DFT results

[HSE06@PBE] ordered In0.5Ga0.5P in P3m1, (11-20) face, 4.0 Å film: EA = 3.5 eV
[WC] zinc-blende InSb in F-43m, (110) face, 13.8 Å film: EA = 3.9 eV; vs experiment: electron affinity = 4.59 eV (single crystal, (110) face, photoelectric threshold minus gap)
[HSEsol] ordered Al0.5Ga0.5Te0.5Se0.5, nanosheet (remark: doubtful): EA = 3.5 eV
[PBE] orthorhombic ScLaO3 in Pnma, (001) face, 8.5 Å film: EA = 1.9 eV
[revTPSS] SnPbSTe in R3m, (11-20) face, 8.8 Å film: EA = 3.6 eV
[PBEsol] GeSb2Se4, nanosheet (remark: doubtful): EA = 5.5 eV
[HSE06@PBE] ordered Ga0.75Al0.25P0.5As0.5 in Cm, (010) face, 9.9 Å film: EA = 4.1 eV
[r2SCAN] HfO2 in P4_2/nmc, (100) face, 9.0 Å film: EA = 1.7 eV; vs experiment: HfO2 (phase not stated): electron affinity = 2.7 eV